Calculated properties

Y3TaO7 in Cmcm, (110)-oriented surface, a half-occupied layer of O termination above 2 O and Y, from the bulk band edges | r²SCAN | ionization energy: 6.25 eV
Ba2SnS4 in P21/c, (10-1)-oriented surface, 2 S termination above S, from the bulk band edges | HSE | ionization energy: 6.47 eV